Computed values

Zr3PdZn2 (space group #123) by optB88-vdW -> average DOS within approximately ±0.4 eV of the Fermi level 0.802 states/eV per atom
Sc5Si3 (space group P63/mcm), Rh substituting for Sc (8-fold site), 1 in 20 by HISS -> average DOS within approximately ±0.4 eV of the Fermi level 0.425 states/eV per atom